Calculated properties

r2SCAN meta-GGA run on ZnS in F-43m, sulfur on the zinc sublattice at the Zn-core 30° Shockley partial dislocation, Burgers vector 1/6⟨112⟩, line along ⟨110⟩, glide plane (111), core structure: glide set, unreconstructed, one defect per 15.2 Å of line (remark: this method missed its lab check in Si) finished: binding energy to the dislocation (positive if they attract, charge 0) = 1.56 eV
HSE06 hybrid DFT run on an O vacancy near the interface of monoclinic HfO2(001) on amorphous SiO2, 1.5 Å into the monoclinic HfO2 from interface 1 (remark: one site in one model; the defect moves or rebonds away from this site; its rebonding leaves an atom further out short of a bond; this method missed its lab check) finished: transition level above valence band of monoclinic HfO2 (+2/0) = 4.01 eV, transition level above valence band of monoclinic HfO2 (0/-2) = 5.44 eV
r2SCAN meta-GGA run on Al-site Ta at the Σ11 (113) symmetric grain boundary ([1-10] tilt axis) of L12-type Al₃Sc, Γ = 1/1.11 atoms/nm² (remark: not checked against measurements) finished: Rice-Wang change in the work of separation per solute atom (negative if embrittling) (solute at its most stable site on either fracture surface) = 0.25 eV, change in the work of separation per area (solute at its most stable site on either fracture surface) = 0.04 J/m², free-surface segregation energy from a substitutional site in bulk Al3Sc (negative if bound) (solute at its most stable site on either fracture surface) = -0.11 eV
LAK ΔSCF on r2SCAN geometries run on amorphous Ga-Zn mixed oxide with a molar Ga-to-Zn ratio of 5:1, Ga atom (neighbours O at 1.88, 1.90, 1.94, 1.96 and 2.05 Å; nearest metal Ga at 2.92 Å), defect-free quenched configuration #7 (remark: not checked against measurements; a learned potential made the glass) finished: core-level Ga 2p binding-energy shift (relative to its element's mean in the defect-free film) = 0.07 eV
HSE06 hybrid DFT run on MgZn₃Se₄ in P-43m, substitutional copper impurity at the magnesium site, ordered alloy (remark: this method missed its lab check) finished: lowest stable charge = -1 e
LDA on r2SCAN+rVV10 geometries run on a free-standing (001) film of 6 cation layers cut from antipolar orthorhombic (Pbca) Hf0.5Zr0.5O2, indexed on a 10.0 × 5.2 × 5.1 Å cell, Hf and Zr in alternate planes, bare, doped with 2 La for Hf and 1 O vacancy per 53 Å² cell, dopants in the second cation layer (remark: not checked against measurements) finished: solution energy (taking up hexagonal La2O3 and giving off monoclinic HfO2) = -0.395 eV per La, change on doping in the vacuum-level step (face near the dopants minus far face) = 1.17 eV
r2SCAN+rVV10 run on clean α-quartz SiO₂(0001) with its dangling bonds closed by Si-O-Si linkages, reaction AlMe3 → AlMe2* + Me* (dissociative adsorption), cell area 1.44 nm² (remark: this method missed its lab check on barriers; another bond may react more easily; may be largely strain) finished: reverse barrier = 0.04 eV
HSE06 ΔSCF on r2SCAN+rVV10 geometries run on bare monoclinic HfO2(001), surface Hf atom (bonded to 4 O and 2 H, and to Si of the adsorbate; 0.8 Å below the adsorbate-free surface's top heavy atom) beside intact adsorbed SiH4, coverage 0.95 per nm² (remark: its lab check passed, but had no case like this; the surface is metastable, as it has a lower form; its calibration, in a metal, may not carry over; at best metastable, as a reacted form is lower; a bond of the surface opens; less sure for a transition metal in a compound) finished: core-level Hf 4f7/2 binding energy (from the vacuum level of the adsorbate-free surface, calibrated to one measured line) = 22.00 eV
PBEsol on HSE06 geometries run on bixbyite Y₂O₃, oxygen vacancy defect neighboring a substitutional calcium impurity at the yttrium site, charge 0, spin 1/2, on the Y site with 6 O at a mean 2.28 Å, about C1 symmetry, nucleus: Y with 5 O at 2.17 to 2.31 Å, 3.71 Å from the atom with the most spin (remark: the isotropic part lacks core polarization) finished: isotropic ⁸⁹Y hyperfine coupling a = -28.9 MHz, axial ⁸⁹Y hyperfine coupling b (A∥ = a + 2b) = -4.06 MHz
HISS run on H_i in a-In-Mg-O (In:Mg = 5:1), 145-atom supercell, sample 5 (remark: a learned potential made the glass; the activation energy is too high, to judge by measurements on In-Ga-Zn oxides) finished: long-range migration barrier from the deepest site (charge +1) = 1.14 eV
G0W0@ωB97X-D3(BJ)//ωB97X-D3(BJ) run on gaseous InH2F, name: fluorodihydridoindium finished: binding energy of occupied level 1 (counted from the highest, with levels of like energy grouped) = 11.5 eV
rev-vdW-DF2 run on RuCp2 adsorbed on Al-terminated RuAl(100) precovered with 6.2 CH3 per nm², supercell area of 1.61 nm² finished: longest Ru-C bond length within the adsorbate = 2.19 Å, longest C-C bond length within the adsorbate = 1.45 Å
r2SCAN meta-GGA run on Si in Fd-3m, Ca on an interstitial site at the Shockley partial with a 90° angle between Burgers vector and dislocation line, Burgers vector 1/6⟨112⟩, line along ⟨110⟩, glide plane (111), core structure: glide set, with the single-period reconstruction, one defect per 15.4 Å of line finished: distance from Ca to its nearest atom (at the core, charge +2) = 2.76 Å, Löwdin charge of Ca (at the core, charge +2) = 1.76 e, distance of its best site from the core's centre (charge +2) = 3.3 Å, excess Voronoi volume of its best site in the clean core (charge +2) = 1.2 %
HSE06 on r2SCAN geometries run on amorphous In-Zn mixed oxide with a molar In-to-Zn ratio of 1:3, O atom (bonded to 4 Zn; 3.06 Å from the defect) at interstitial H (charge -1; as H on metal; nearest metals Zn at 1.6 Å, Zn at 1.7 Å, Zn at 2.0 Å, Zn at 2.6 Å and Zn at 3.4 Å) (remark: such values missed their lab check; a learned potential made the glass; usually not the lowest form at this charge) finished: quadrupole coupling C_Q of ¹⁷O = 2.75 MHz
PBEsol ΔSCF on r2SCAN+rVV10 geometries run on fluorinated ZnO(10-10) (wurtzite) with F at 11.9 per nm², O atom (bonded to C, and to Zn of the surface; accepting an H bond from O) of intact adsorbed hexafluoroacetylacetone (enol), adsorbed at an areal density of 0.75/nm² (remark: not checked against measurements; the surface is metastable, as it has a lower form; at best metastable, as a reacted form is lower; a bond of the surface opens; less sure, as electrons probably drifted into a level that the hole pulls down) finished: core-level O 1s binding-energy shift (relative to O bonded to C in gaseous Hhfac) = 0.36 eV
HSE06 hybrid DFT run on HfZrO₄ in Pc, substitutional sulfur impurity at the oxygen site, polar orthorhombic phase, Hf and Zr in alternate (001) planes, charge +1, spin 1/2, on the O site with 2 Hf and 1 Zr at a mean 2.11 Å, about C1 symmetry, nucleus: O with 2 Hf at 2.07 to 2.20 Å and 1 Zr at 2.17 Å, 2.6 Å from the atom with the most spin (remark: this charge is never the stable one) finished: isotropic ¹⁷O hyperfine coupling a = -23.5 MHz, axial ¹⁷O hyperfine coupling b (A∥ = a + 2b) = -16.3 MHz, net spin on the atom (in its Voronoi cell) = 0.097 electrons, net s spin on the atom (in its PAW sphere) = 0.003 electrons, net p spin on the atom (in its PAW sphere) = 0.084 electrons
r2SCAN on r2SCAN+rVV10 geometries run on freestanding (0001)-oriented film of wurtzite AlN (P63mc, 7 cation layers thick), p(2×2), +P face capped with 3 OH⁻ and −P face with 3 H⁺, 1 Y on Al sites per 33 Å², dopants in the top cation layer of the −P face (remark: the same calculation in r2SCAN+rVV10 missed its lab check; includes a lasting rearrangement of the host) finished: segregation energy from the film's middle (negative if favorable) = -0.134 eV per Y
HSE06-D3(BJ)//r2SCAN+rVV10 run on (110) surface of CuBr, reaction Cu* + CO(g) → Cu(CO)* at a top Cu atom (originally bonded to 3 Br), 1.78 nm² supercell (remark: not checked against measurements; the whole slab distorted, so it may not be the real surface) finished: reaction energy of the ligand's uptake = -0.80 eV
r2SCAN meta-GGA run on interstitial O near the interface of SiO₂ on the polar faces of Al₀.₂₅Ga₀.₇₅N, 2.4 Å into the Al0.25Ga0.75N from interface 2, the N face, (000-1), of Al0.25Ga0.75N against SiO2, bonded to 2 Al + 2 Ga at charge +2, bonded to 2 Al + 1 Ga at charge -2 (remark: one site in one model; includes a wider rearrangement of the stack; the defect moves or rebonds away from this site; its depth differs with its charge; the same calculation in HSE06 missed its lab check) finished: effective correlation energy U (charge +1) = -0.24 eV, effective correlation energy U (charge 0) = 1.28 eV
binary-encounter-Bethe (BEB) theory on G0W0 levels//ωB97X-D3(BJ) run on gaseous Sb(vinyl)2, name: divinylantimony (remark: not checked against measurements) finished: electron energy at the peak of the ionization cross section = 63 eV
HSE06-D3(BJ)//r2SCAN+rVV10 run on Si0.5Ge0.5(100)-(2×1), with one Cl on each dimer atom, etch step Cl2(g) → 2 Cl (together on the site's own Si), with the surface's Ge-Si (the named bond) and Si-Cl parted, and Ge-Cl formed (the first reaction of Cl2 near the Si-Ge back bond of (*Ge)(*Si)SiCl2; once the site has reacted with 1 Cl2), 1.22 nm² cell (remark: r2SCAN+rVV10 missed its lab check on barriers; a higher saddle may lie on the way; another bond may react more easily; includes the strain of a crowded layer; one random arrangement of the alloy) finished: activation barrier (from the adsorbed state) = 0.90 eV, transition-state energy (relative to the separated reactants) = 0.68 eV, reverse barrier = 2.84 eV, overall barrier (largest rise from any state to a later one) = 0.90 eV
optB86b-vdW run on monolayer ZrSSe on monolayer ZrS₂, Se-Zr-S from the bottom, in AbC BcA stacking, stacking notation starts at the bottom, capitals mark anions, common in-plane lattice imposed on the layers (remark: not checked against measurements; sensitive to the choice of valence shells) finished: energy relative to AbC AbC stacking = 30.49 meV per unit cell, interlayer spacing between the facing atomic planes = 3.118 Å
r2SCAN+rVV10 run on otherwise H-covered Si0.25Ge0.75(001)-2×1, strained to the lattice of Si (−3.0%), reaction B2H6(g) → BH3* + BH3(g) (dissociative adsorption) at the two atoms of one dimer (bare Si and bare Si), 2.36 nm² cell (remark: not checked against measurements; one random arrangement of the alloy) finished: adsorption energy before reaction (negative if bound) = -0.29 eV, reaction energy (from the separated reactants to the separated products) = -0.07 eV
LAK on r2SCAN geometries run on In-Ga-Zn oxide (amorphous, 2:3:1 metal atomic ratio), O atom (neighbours Ga at 1.86 Å (which has 4 O), Ga at 1.91 Å (4 O), In at 2.10 Å (5 O); 1.48 Å from the defect) at an O vacancy (charge +2; the missing O was bonded to 1 In and 2 Ga; nearest metals Ga at 1.9 Å, In at 2.0 Å, Ga at 2.2 Å, In at 2.9 Å and Ga at 3.6 Å) (remark: such values missed their lab check; a learned potential made the glass; includes a lasting rearrangement of the glass) finished: quadrupole coupling C_Q of ¹⁷O = 3.93 MHz, field-gradient asymmetry η = 0.41
r2SCAN meta-GGA run on V at the Σ5 (210)/[001] symmetric tilt GB in body-centred cubic Mo, Γ = 1/0.89 atoms/nm² (remark: only its sign was checked against measurements; the fracture surfaces are metastable) finished: Rice-Wang change in the work of separation per solute atom (negative if embrittling) (solute left where the cleavage finds it) = 0.00 eV, change in the work of separation per area (solute left where the cleavage finds it) = 0.00 J/m²
r2SCAN meta-GGA run on GaAlAs2 (P-4m2) with C on 6.25% of the Al sites (6.8×10²⁰ cm⁻³), ordered alloy, periodic array of neutral dopants, at the undoped r2SCAN lattice, no spin-orbit coupling (remark: not checked against measurements; one dopant per cell can't show mixed charge states) finished: number of free carriers per dopant in the host's bands = 0.00
HSE06 hybrid DFT run on gamma-InSe in R3m, interstitial C (remark: a lower state may be missing; a charge may not be stable; this method missed its lab check) finished: transition level above valence band (+1/0) = 0.04 eV, transition level below conduction band (+1/0) = 1.11 eV
HSE06 ΔSCF on r2SCAN+rVV10 geometries run on clean AlN(10-10) slab, N atom (bonded to 2 C and Hf, and to Al of the surface; one of 3 alike) of intact adsorbed Hf(NMe2)4, adsorbed at an areal density of 0.59/nm² (remark: its lab check passed, but had no case like this; partly dissociated, with a bond stretched by over 18%) finished: core-level N 1s binding energy (from the vacuum level of the adsorbate-free surface, calibrated to one measured line) = 403.59 eV, core-level N 1s binding-energy shift (relative to the substrate's own line) = 2.47 eV
ωB97M-V/C-PCM//B3LYP-D4 with no outer waters run on ligand substitution reaction [Rh(H₂O)₆]³⁺ + C₂H₃N₃ → [Rh(C₂H₃N₃)(H₂O)₅]³⁺ + H₂O in water, ligand, in any protonation state: 1,2,4-triazole (remark: the same calculation in ωB97M-V/SMD missed its lab check) finished: log10 of the binding constant at 25 °C = 15.7
r2SCAN + T-matrix and Boltzmann transport run on ZnInGaO4 in R3m, Mn on Zn's site, ordered model, charge +1, 4 unpaired electrons, no free-carrier scattering, 1e20 defects/cm³ (remark: this method missed its lab check on dopants that give free carriers; the defect's scattering is probably a little low; leaves out scattering by the defect's spin or reorientation; the real, disordered material conducts heat much less well) finished: lattice thermal conductivity at 300 K (perpendicular to c) = 24.5 W/(m K), lattice thermal conductivity at 300 K (along c) = 16.4 W/(m K)
HSE06 hybrid DFT run on t-Hf₀.₂₅Zr₀.₇₅O₂:Al (P42/nmc) with 6.25% Al on the cation sublattice and 1.56% charge-compensating V_O on the O sublattice, no applied stress, one SQS realization with cell contents Zr₂₃Hf₇Al₂O₆₃ (remark: the same calculation in r2SCAN+rVV10 missed its lab check; the cell is held, and may deform if free) finished: mean static permittivity (at fixed strain) = 51.2, lowest principal static permittivity (at fixed strain) = 18.9, middle principal static permittivity (at fixed strain) = 47.7, highest principal static permittivity (at fixed strain) = 87.0
LAK with a full core hole on r2SCAN geometries run on In-Ga-Zn oxide (amorphous, 10:1:1 metal atomic ratio), mean spectrum of 8 random O atoms, defect-free, melt-quenched sample 7, broadened by 1 eV, energy scale aligned to the experimental peak of ZnO (remark: such values missed their lab check; a learned potential made the glass) finished: onset of the O K-edge absorption (where the cross-section reaches 0.25 Mb) = 531.41 eV, centroid of the O K-edge absorption (over 528 to 548 eV) = 538.37 eV, peak energy of the O K-edge absorption (1st of 2 peaks) = 533.3 eV, peak energy of the O K-edge absorption (2nd of 2 peaks) = 538.5 eV